Crystal & Functional & Remark & Result \\
\hline
NaInSe2(11-20) grown on RbErS2(10-14), lattice match 3 & r²SCAN+rVV10 & - & separation work 0.495 J m-2; minimum distance across the interface d_min 2.66 Å; dipole-induced potential shift at the interface 0.555 eV \\
NaMgF3(010) grown on orthorhombic BiVO4(010) & r²SCAN+rVV10 & - & separation work 1.14 J m-2; minimum distance across the interface d_min 2.11 Å; dipole-induced potential shift at the interface -0.217 eV \\
R-3c LaCuO3(10-14) on P6/mmm LaGa2(0001) & r²SCAN+rVV10 & - & separation work 5.87 J m-2; minimum distance across the interface d_min 2.25 Å; contact potential 2.47 eV \\
Ca2SnO4(101) grown on rhombohedral BaTiO3(11-20) & r²SCAN+rVV10 & - & separation work 1.13 J m-2; minimum distance across the interface d_min 1.77 Å; dipole-induced potential shift at the interface -1.67 eV \\
FePt(001) grown on CaZrO3(100) & r²SCAN+rVV10 & this method failed a lab check: work of separation & separation work 2.06 J m-2 \\
Fd-3m Si(110) on F-43m AlP(110) & r²SCAN+rVV10 & - & separation work 2.73 J m-2; minimum distance across the interface d_min 2.29 Å; dipole-induced potential shift at the interface 0.402 eV \\
B6As(0001) grown on CaCrO4(110) & r²SCAN+rVV10 & - & separation work 2.46 J m-2; minimum distance across the interface d_min 1.41 Å; dipole-induced potential shift at the interface 0.0700 eV \\
Pt(110) grown on Zr5Si3(10-10) & r²SCAN+rVV10 & - & separation work 5.83 J m-2; minimum distance across the interface d_min 2.34 Å; contact potential 1.69 eV \\
Ta-terminated TaN(10−12) (tungsten carbide structure) with a Ni(111) overlayer & r²SCAN+rVV10 & - & ideal work of separation (W_sep) 4.47 J m-2; Wad (capped at 2γ_metal) 4.47 J m-2; wetting angle 36.0 °; vertical distance across the interface 1.78 Å \\
IrO2(110) grown on BaZrO3(100) & r²SCAN+rVV10 & this method failed a lab check: work of separation & separation work 2.05 J m-2 \\
P21/m TaS3(10-1) on P42/mnm SnO2(100) & r²SCAN+rVV10 & this method failed a lab check: work of separation & separation work 0.435 J m-2 \\
hexagonal La(0001) grown on Nb3Ge(111) & r²SCAN+rVV10 & - & separation work 2.86 J m-2; minimum distance across the interface d_min 2.95 Å; contact potential -0.564 eV \\
RbCl(100) grown on Sr4P2O(001) & r²SCAN+rVV10 & - & separation work 0.701 J m-2; minimum distance across the interface d_min 2.94 Å; dipole-induced potential shift at the interface -0.813 eV \\
LaCu2(10-11) grown on InGaO3(11-20) & r²SCAN+rVV10 & this method failed a lab check: work of separation & separation work 2.63 J m-2 \\
Ga4GeO8(20-1) grown on InS(010) & r²SCAN+rVV10 & - & separation work 0.946 J m-2; minimum distance across the interface d_min 2.16 Å; dipole-induced potential shift at the interface 0.754 eV \\
MgO(100) grown on Y2O3(110) & r²SCAN+rVV10 & - & separation work 1.00 J m-2; minimum distance across the interface d_min 2.12 Å; dipole-induced potential shift at the interface 0.285 eV \\
R-3 BaSnF6(10-10) on Pm-3m LaAlO3(100) & r²SCAN+rVV10 & - & separation work 1.79 J m-2; minimum distance across the interface d_min 1.82 Å; dipole-induced potential shift at the interface 0.433 eV \\
SrNbO3(101) grown on Pt(100), lattice match 2 & r²SCAN+rVV10 & - & separation work 3.78 J m-2; minimum distance across the interface d_min 2.59 Å; contact potential -3.81 eV \\
hexagonal GaN(11-20) grown on Ba3V2O8(0001) & r²SCAN+rVV10 & - & separation work 0.674 J m-2; minimum distance across the interface d_min 2.00 Å; dipole-induced potential shift at the interface 3.30 eV \\
NaCl(100) grown on PtP2(110), lattice match 4 & r²SCAN+rVV10 & - & separation work 0.276 J m-2; minimum distance across the interface d_min 2.69 Å; dipole-induced potential shift at the interface -1.28 eV \\
V(110) grown on Mg3Sb2(0001) & r²SCAN+rVV10 & this method failed a lab check: work of separation & separation work 2.26 J m-2 \\
AgBr(100) grown on SrTiO3(100) & r²SCAN+rVV10 & - & separation work 0.912 J m-2; minimum distance across the interface d_min 2.35 Å; dipole-induced potential shift at the interface 2.23 eV \\
P63mc GaN(10-10) on C2/c GdNbO4(110) & r²SCAN+rVV10 & - & separation work 1.53 J m-2; minimum distance across the interface d_min 1.88 Å; dipole-induced potential shift at the interface 1.94 eV \\
I4/mcm TlInSe2(211) on R-3m RbPrSe2(10-11) & r²SCAN+rVV10 & - & separation work 0.509 J m-2; minimum distance across the interface d_min 2.61 Å; dipole-induced potential shift at the interface 1.01 eV \\